formula; system; theory; remark; result
atomic F adsorbed on GaN(10-10), with one F on each top Ga and one H on each top N; coverage 1.01 per nm²; r2SCAN+rVV10; "the program warned about an electronic state; a self-trapped state could be lower; the gap nearly closes, so it's sensitive to the cell and method"; "closest bonding distance of adsorbate F to surface Ga 1.79 Å; shortest H···F hydrogen-bond distance (surface N-H donor) 1.96 Å"
atomic F adsorbed on the clean GaSb(110) surface; coverage 0.63 per nm²; r2SCAN+rVV10; "a self-trapped state could be lower; the gap nearly closes, so it's sensitive to the cell and method"; closest bonding distance of adsorbate F to surface Ga 1.79 Å